First-principles data

crystal  space group  method  states at the Fermi level [per eV per atom]
Y<sub>3</sub>Pd<sub>4</sub>Sn  Pm  r2SCAN  0.52
Y<sub>4</sub>Ge<sub>7</sub>  C222<sub>1</sub>  r2SCAN  0.29
Y<sub>2</sub>VIr<sub>4</sub>Ge<sub>3</sub>  P-4m2  r2SCAN  0.54
Ru<sub>5</sub>Ir  Cm  r2SCAN  0.76